DFT results

r2SCAN+rVV10 predicts that Mo<sub>2</sub>V<sub>2</sub>SSe<sub>7</sub> (No. 156) has a lowest optical phonon at the zone centre (negative if imaginary) of 16.80 cm⁻¹.
DFT-r2SCAN gives Hg<sub>2</sub>Cd<sub>3</sub>Se<sub>5</sub> (No. 119) (+2% uniaxial strain along [100]) a lowest optical phonon at the zone centre (negative if imaginary) of 18.26 cm⁻¹.
DFT-PBEsol predicts that Sn<sub>2</sub>PtAuPd (No. 156) (on the lattice of PdAuNiSn2) has a lowest optical phonon at the zone centre (negative if imaginary) of 60.96 cm⁻¹.
DFT (LDA) gives GaInTe<sub>2</sub> (No. 156) a lowest optical phonon at the zone centre (negative if imaginary) of 17.64 cm⁻¹.
r2SCAN+D3(BJ)-ATM gives SiS2 (P3221) (at 1.5 GPa) a lowest optical phonon at the zone centre (negative if imaginary) of 73.16 cm⁻¹, a mean electronic relative permittivity of 5.653, a long-wavelength refractive index (mean over directions) of 2.378 and a birefringence (extraordinary less ordinary index) of 0.128.
DFT-PBEsol gives PtRb<sub>2</sub>Se<sub>2</sub> (No. 71) (on the lattice of Rb2PtS2) a lowest optical phonon at the zone centre (negative if imaginary) of 47.88 cm⁻¹.
DFT-r2SCAN gives HZO (HfZrO<sub>4</sub>) (No. 7) a lowest optical phonon at the zone centre (negative if imaginary) of 108.8 cm⁻¹.
DFT-r2SCAN gives Rh<sub>2</sub>V (No. 63) a lowest optical phonon at the zone centre (negative if imaginary) of 74.66 cm⁻¹.
DFT-r2SCAN predicts that Pt<sub>10</sub>RhIr (No. 12) (+4.5% biaxial strain in the (001) plane, other dimensions held) has a lowest optical phonon at the zone centre (negative if imaginary) of 61.18 cm⁻¹.
HISS predicts that Ca3Mg (Pm-3m) has a lowest optical phonon at the zone centre (negative if imaginary) of 122.2 cm⁻¹.
DFT-r2SCAN gives Ga<sub>2</sub>Cs<sub>2</sub>As<sub>2</sub>O (No. 12) (+2.25% shear strain between [100] and [010]) a lowest optical phonon at the zone centre (negative if imaginary) of 49.27 cm⁻¹.
DFT-PBEsol gives molybdenum trisulphide (MoS<sub>3</sub>) (No. 74) (-2% biaxial strain in the (001) plane) a lowest optical phonon at the zone centre (negative if imaginary) of -180.9 cm⁻¹.
DFT (LDA) gives SnZn<sub>2</sub>SiAs<sub>4</sub> (No. 121) (at 0.5 GPa) a lowest optical phonon at the zone centre (negative if imaginary) of 63.98 cm⁻¹.
SevenNet-l3i5 (machine-learned potential) predicts that barium hexafluoropalladate (BaPdF<sub>6</sub>) (No. 225) has a lowest optical phonon at the zone centre (negative if imaginary) of -65.43 cm⁻¹.
MACE-MPA-0 (machine-learned potential) predicts that Pd<sub>5</sub>Ti<sub>3</sub> (No. 123) (+3% biaxial strain in the (001) plane) has a lowest optical phonon at the zone centre (negative if imaginary) of 52.36 cm⁻¹.
DFT-PBEsol predicts that SnLiAs (No. 166) (-3% biaxial strain in the (10-10) plane) has a lowest optical phonon at the zone centre (negative if imaginary) of 65.80 cm⁻¹.
DFT-PBEsol predicts that BaCdSe2 (P63/mmc) has a lowest optical phonon at the zone centre (negative if imaginary) of 40.24 cm⁻¹.
PET-OMat-S (machine-learned potential) gives Mn<sub>3</sub>HgS<sub>2</sub>Te<sub>2</sub> (No. 160) (on the lattice of HgZn3S2Te2) a lowest optical phonon at the zone centre (negative if imaginary) of 17.61 cm⁻¹.
DFT-PBEsol gives SnCo<sub>2</sub>Y (No. 139) (on the lattice of YRh2Sn) a lowest optical phonon at the zone centre (negative if imaginary) of 98.69 cm⁻¹.
DFT-PBEsol gives magnesium orthovanadate (Mg<sub>3</sub>V<sub>2</sub>O<sub>8</sub>) (No. 64) (-1% biaxial strain in the (001) plane) a lowest optical phonon at the zone centre (negative if imaginary) of 135.3 cm⁻¹, a mean electronic relative permittivity of 3.816 and a long-wavelength refractive index (mean over directions) of 1.953.
DFT-PBEsol gives zirconium orthosilicate (ZrSiO<sub>4</sub>) (No. 141) a lowest optical phonon at the zone centre (negative if imaginary) of 129.5 cm⁻¹, a mean electronic relative permittivity of 4.190, a long-wavelength refractive index (mean over directions) of 2.047 and a birefringence (extraordinary less ordinary index) of 0.057. When it is measured, the electronic permittivity is 3.84 (zircon, at optical frequencies, approximate), the refractive index is 1.92 (zircon, at 589 nm, 298 K) and the size of the birefringence is 0.059 (zircon, at 589 nm).
WC predicts that Pb<sub>2</sub>AlYMg (No. 156) has a lowest optical phonon at the zone centre (negative if imaginary) of 58.80 cm⁻¹.
PET-MAD-S 1.6 (machine-learned potential) gives Al<sub>4</sub>NAs<sub>2</sub>Sb (No. 82) (on the lattice of Ga4NAs2Sb) a lowest optical phonon at the zone centre (negative if imaginary) of 105.3 cm⁻¹.
BEEF-vdW gives SnGe<sub>3</sub>Si<sub>6</sub> (No. 44) (-1.5% biaxial strain in the (100) plane) (remark: doubtful: differences from other cells or methods may come from unequal k-meshes, smearings or other settings) a lowest optical phonon at the zone centre (negative if imaginary) of 45.06 cm⁻¹.